First-principles data

MnNi3Zn2 in P-3m1 by DFT (PBEsol) (remark: without LO-TO splitting) → highest phonon wavenumber at q = 0 (without LO–TO splitting) 267 cm^-1
CsNa2TaS4 in I-42m by PET-MAD-S 1.6+D3(BJ) (machine-learned potential) (remark: without LO-TO splitting) → highest phonon wavenumber at q = 0 (without LO–TO splitting) 432 cm^-1
HfPdNiAl in P63mc by PET-OMat-S (machine-learned potential) (remark: without LO-TO splitting) → highest phonon wavenumber at q = 0 (without LO–TO splitting) 327 cm^-1
Hf5Co4Zn in P4/mmm by r2SCAN meta-GGA (remark: doubtful; without LO-TO splitting) → highest phonon wavenumber at q = 0 (without LO–TO splitting) 203 cm^-1
In2GeSTe2 in P3m1 by r2SCAN meta-GGA (remark: without LO-TO splitting) → highest phonon wavenumber at q = 0 (without LO–TO splitting) 198 cm^-1
Fe5Ir in Cmmm by SevenNet-l3i5 (machine-learned potential) (remark: without LO-TO splitting) → highest phonon wavenumber at q = 0 (without LO–TO splitting) 322 cm^-1
LaRh6In5 in Cmmm by MACE-MPA-0 (machine-learned potential) (remark: without LO-TO splitting) → highest phonon wavenumber at q = 0 (without LO–TO splitting) 180 cm^-1
Li5CuO4 in C2/m by SevenNet-0 (machine-learned potential) (remark: without LO-TO splitting) → highest phonon wavenumber at q = 0 (without LO–TO splitting) 568 cm^-1